trigonal SrPbHg₂O₂S₂ (P3m1) was studied in mBEEF, where its conduction-band effective mass equals 0.31 m0.
Within DFT (PBEsol), La2GaAl2Ge (P-6m2) (+0.5% biaxial strain in the (0001) plane) is found to have an atomic volume of 23.4 A^3/atom.